Within r2SCAN, an O atom (bonded to 3 In and 1 Ga; to 4 In and 1 Ga without the defect; 2.62 Å from the defect) at interstitial H (charge +1; as a hydroxyl; nearest metals Ga at 2.7 Å, In at 2.7 Å, In at 2.8 Å, In at 2.9 Å and In at 3.0 Å) in non-crystalline In–Ga–Zn oxide with [In]:[Ga]:[Zn] = 4:1:1 (remark: not checked against measurements; a learned potential made the glass; includes a lasting rearrangement of the glass; without the cell's charged background, about 0.2 eV higher per unit of positive charge; with the core hole its sign may differ) is found to have an initial-state O 1s core-level binding energy shift relative to the O average in the defect-free film of 0.12 eV and a ΔE_B(O 1s, initial state) with respect to the same site in the defect-free cell of -0.34 eV.
Within HSE06 on r2SCAN geometries, Ti-doped Ge (Fd-3m, 3.4×10²⁰ cm⁻³, 0.781 at.% substitutional Ti) (periodic charge-neutral doping, pristine r2SCAN lattice constants, SOC not included, using the L-valley conduction band edge) (remark: not checked against measurements) is found to have an average energy above the valence band maximum of the Ti d level in the conduction band of 1.27 eV, an energy above the valence band edge of the bottom of the conduction-band Ti d level of 0.95 eV, a high-energy edge of the titanium d level in the conduction band, measured from the top of the valence band of 1.56 eV, a fractional occupancy f of the Ti d resonance in the conduction band of 0.0 % and a Ti contribution to the Ti d-derived level in the conduction band of 50 %.
Within r2SCAN-D4/SMD//B3LYP-D4, the aqueous cleavage of the Si-H bond of Si(SiH3)2(OH)-H (a cluster model of silicon) by water (helped by NH3) (3 further explicit waters, etchant at 1 mol/L, associative path) (remark: this method missed its lab check; rough, as its top isn't a saddle) is found to have a Gibbs energy of activation at 25 °C taken as the largest increase from the reactants or any preceding minimum of 58.7 kJ/mol and a log10 of the per-bond transition state theory rate in s⁻¹ at 25 °C in 1 M etchant of 2.5.
Within ωB97X-D3(BJ), the product complex of the gas-phase abstraction Ta(CH3)3Cl2 + NH2 → Ta(CH2)(CH3)2Cl2 + NH3 (doublet) is found to have a relative entropy at 298 K and 1 bar (vs. separated reactants) of -139.7 J/(mol K), an additional inter-reactant Ta–N bond distance of 2.34 Å, a bond order (Mayer) of the additional Ta···N bonding interaction between the reactants of 0.44, an overall charge on the first reactant's atoms by Hirshfeld (stockholder) partitioning of -0.12 e and a net spin population on the first reactant fragment of 0.99.
Within r2SCAN, an O vacancy filled by one H in amorphous In-Si-Zn oxide, In:Si:Zn atomic ratio 3:1:2 (charge 0, H coordinated by Zn at 1.68 Å and In at 1.96 Å, nearest-neighbour O of H at 2.69 Å) (remark: a learned potential made the glass) is found to have a q_Bader(H) of -0.46 e.
Interstitial Cl in ferroelectric LiTaO3 (space group R3c) was studied in G0W0@r2SCAN + r2SCAN relaxation energies (remark: a lower state may be missing; the guest may have taken a host atom's site; an unsure finite-size correction; the host's gap is unsure; not converged with the cell's size; not checked against measurements), where its transition level (5+/3+) above E_v equals 1.09 eV.
Within r2SCAN+rVV10, polar orthorhombic (Pca21) HfO2 with Gd on 6.25% of the cation sites and compensating vacancies on 1.56% of the O sites ((001) film at +2% biaxial strain, one quasi-random Hf30Gd2O63 cell, uniform polarization reversal with the polar and spacer layers swapping roles) is found to have a mean anion displacement relative to the cations of 0.488 Å and an effective charge per anion over the polarization reversal path of -1.86 e.
the reaction Ru(PhEt)(chd)* → Ru(cyclo[C(CHCH3)CHCHCHCHCH])(chd)* + H* on Ru(0001) precovered with 7.5 CO per nm² (1.59 nm² cell, PhEt: ethylbenzene, chd: 1,3-cyclohexadiene) was studied in r2SCAN+rVV10//rev-vdW-DF2 (remark: the same calculation in rev-vdW-DF2 missed its lab check on clean surfaces' barriers; the barrier may be too high, as the path starts above the reactants' lowest state), where its barrier height from the adsorbed reactant to the transition state equals 0.58 eV and its change in transition-state energy from the clean surface, with both energies relative to the gas equals 0.34 eV.
Within r2SCAN on HSE06 geometries, a magnesium–lanthanum defect pair (MgHf–LaHf) in o-HfO₂ (space group Pca2₁) (charge 0, spin 1/2, about C1 symmetry, nucleus: Mg with 7 O at 2.00 to 2.46 Å, part of the defect, 2.46 Å from the atom with the most spin) (remark: the electron may be partly the host's own; the isotropic part lacks core polarization) is found to have an A_iso(²⁵Mg) of 0.72 MHz and an anisotropic ²⁵Mg hyperfine coupling constant b (A∥ = a + 2b) of -0.21 MHz.
Within r2SCAN+rVV10, a C atom (bonded to 2 H, and to 3 Mo of the surface) of intact adsorbed CH2 on bare Mo(110) surface (areal coverage of 0.89 per square nanometer) is found to have a shortest C–H bond length of 1.10 Å, a largest bond length d(C–H) of 1.15 Å, a minimum adsorbate–substrate bond length d(C–Mo) of 2.16 Å, a d_max(C–Mo) to the surface of 2.38 Å and a height above the topmost non-hydrogen atom of the adsorbate-free surface of 1.5 Å.
A titanium–aluminum defect pair (TiGa–AlGa) in β-Ga₂O₃ (space group C2/m) (charge 0, spin 1/2, on the Ga site with 6 O at a mean 2.00 Å and the Ga site with 6 O at a mean 2.00 Å, about C1 symmetry, nucleus: Al with 6 O at 1.87 to 2.00 Å, part of the defect, 3.04 Å from the atom with the most spin) was studied in HSE06 (remark: rough, as it's sensitive to the k-mesh; the isotropic part lacks core polarization), where its a_iso(²⁷Al) equals 23.7 MHz and its ²⁷Al anisotropic hyperfine constant b (A∥ = a + 2b) equals 1.04 MHz.
SiH₂I₂* → SiH₂I* + I* on Si-terminated PtSi(011) (b < a < c) with 17.7 Pt nm⁻² preadsorbed (1.58 nm² of surface per periodic cell) was studied in rev-vdW-DF2 (remark: not checked against measurements; an adsorbed state may be short-lived; it may split as it lands; the surface itself rearranges), where its reaction energy at infinite separation of the adsorbed species equals -1.57 eV.
A phosphorus–phosphorus defect pair (PSi–PC) in 4H-SiC (space group P6₃mc) (4H polytype, charge +1, spin 1/2, on the hexagonal site of C and the quasi-cubic site of Si, about Cs symmetry, nucleus: Si with 4 C at 1.87 to 1.91 Å, 3.11 Å from the atom with the most spin, mean of 2 alike) was studied in r2SCAN on HSE06 geometries (remark: this charge is never the stable one; rough, as it's sensitive to the k-mesh; the isotropic part lacks core polarization), where its A_iso(²⁹Si) equals -18.3 MHz and its ²⁹Si anisotropic hyperfine parameter b (with A∥ = a + 2b) equals -1.37 MHz.
The etch step (*O)3Si(CH3) + HF(g) + HF(g) → (*O)2SiF(CH3) + *OH + HF(g) (HF breaking the Si-O back bond, with a second HF as the proton's relay) on Si-CH₃-terminated α-cristobalite SiO₂(101) at 4.9 groups nm⁻² (computational cell spanning 1.63 nm² in the surface plane) was studied in HSE06-D3(BJ)//r2SCAN+rVV10 with a ωB97M-V cluster correction (remark: r2SCAN+rVV10 missed its lab check on barriers; a better way to the gas may need less; a higher saddle may lie on the way; the saddle covers only a later part of the step), where its overall energy barrier (largest increase from any state to a subsequent one, including desorption) equals 1.42 eV.
Within r2SCAN ΔSCF on r2SCAN+rVV10 geometries, a surface Zn atom (bonded to 3 O, and to F of the adsorbate; 1.4 Å below the adsorbate-free surface's top heavy atom) beside intact adsorbed MoF6 on hydroxylated (0001) surface of wurtzite ZnO with 5.6 bridging OH groups per nm² (areal coverage of 0.92 per square nanometer) (remark: its lab check passed, but had no case like this; the slab has an unscreened polarization field; partly dissociated, with a bond stretched by over 18%; the slab's own field lowers the top's lines by roughly 0.2 eV against the substrate's; its calibration, in a metal, may not carry over; a bond of the surface opens) is found to have a Zn 2p3/2 core-level binding energy (CLBE, from the surface's pre-adsorption vacuum level, aligned to one measured peak) of 1024.01 eV.
Within LC-ωPBE-D3(BJ)/SMD//B3LYP-D4, Ge–O bond cleavage in the germanium silicate cluster model GeF₃–OSi(OH)₃ by HF with H₃O⁺ in aqueous solution (explicit solvation by 3 extra waters, 1 molar etchant in preassociated form, associative channel) (remark: this method missed its lab check; no saddle was found, so a constrained structure stands in for it) is found to have a relative Gibbs energy of TS1 (Ge-F bond forming and H transfer, 25 °C, separated reactants taken as zero) of 32.2 kJ/mol.
Within r2SCAN-D4/SMD//B3LYP-D4 with no outer waters and a literature proton hydration energy, the acid ionization [Sn(SO₄)(H₂O)₃](aq) ⇌ H⁺(aq) + [Sn(SO₄)(OH)(H₂O)₂]⁻(aq) (ligand, in any protonation state: sulfate) (remark: the same calculation in ωB97M-V/SMD missed its lab check; the method's mean absolute error on like measurements is 4.0 log units) is found to have a −log₁₀ K_a (T = 25 °C) of 4.4.
the elementary step *WCl₆ + *BH₂ → *WCl₅ + *BH₂Cl on the W(110) surface was studied in optB88-vdW//rev-vdW-DF2 (remark: the same calculation in rev-vdW-DF2 missed its lab check; only an estimate, as no saddle converged; further bonds break past the saddle), where its transition-state energy relative to the separately adsorbed reactants equals 0.00 eV.
the Ga vacancy near the interface between Al₂O₃ and Ga-terminated GaAs(001) (at 6.1 Å into GaAs off interface 1, the cation-terminated GaAs (001) upper face bordering Al₂O₃, with bonds to 4 As) was studied in r2SCAN (remark: one site in one model; not converged with the cell's size; the same calculation in HSE06 missed its lab check), where its ε(-2/-3) − E_VBM, GaAs equals 0.53 eV.
Within CCSD(T)//ωB97X-D3(BJ), the gas-phase ion-pair formation e⁻ + SnMe3(O2CH) → SnMe3⁺ + O2CH⁻ + e⁻ (remark: not checked against measurements) is found to have a 0 K thermochemical threshold energy of 7.23 eV.
Within r2SCAN, wurtzite GaN co-doped with Mg (16.7% of cation sites) and Sn (16.7% of cation sites) (zero pressure, one Ga₃₂Mg₈Sn₈N₄₈ SQS) (remark: the same calculation in r2SCAN+rVV10 missed its lab check) is found to have an ε_∞,⊥ of 5.71 and an ε∞ (E ∥ c) of 5.91.
Within HSE06, a tellurium–gold defect pair (TeSi–AuSi) in diamond cubic Si (space group Fd-3m) (charge 0, spin 1/2, about Cs symmetry, nucleus: Si with 3 Si at 2.32 to 2.36 Å and 1 Au at 2.37 Å, 2.37 Å from the atom with the most spin, mean of 2 alike) is found to have a site spin magnetisation (Voronoi-cell integration) of 0.186 electrons, a s-projected spin magnetization within the atom's PAW sphere of 0.012 electrons, a site-projected net spin of p character (PAW sphere) of 0.069 electrons and a d contribution to the site's PAW-sphere spin magnetisation of 0.001 electrons.
Within transition-state theory with Eckart tunneling on ωB97M-V//ωB97X-D3(BJ), the gas-phase ligand exchange Ru(Me-amd)2(CO)2 + AlH3 → RuH(Me-amd)(CO)2 + AlH2(Me-amd) (Me-amd: N,N'-dimethylacetamidinate) (remark: not checked against measurements; in ωB97M-V at 300 °C it's limited by collisions, so only an upper bound; one step's saddle wasn't found in DFT; overstated, as the saddle lies below the reactants) is found to have a decadic logarithm of the fraction of reactive collisions in the infinite-pressure limit at 400 °C of 0.0.
Within r2SCAN+rVV10 + harmonic transition-state theory on rescaled r2SCAN geometries and vibrations, migration of the iodine interstitial in Al₂Pt (space group Fm-3m) (I_Pt at rest (Pt ejected), p(HI) = p(H₂) = 1 bar, infinite dilution, compound formation suppressed) (remark: not checked against measurements; the lowest interstitial has a host atom off its site, which may take a high barrier to reach; in the undisturbed crystal it would dissolve less, bind to vacancies much more strongly and perhaps move faster) is found to have a log₁₀[Φ/(atoms m⁻¹ s⁻¹)] at 100 °C of -46.1, a log₁₀[Φ/(atoms m⁻¹ s⁻¹)] at 400 °C of -17.6 and a log₁₀[Φ/(atoms m⁻¹ s⁻¹)] at 800 °C of -4.3.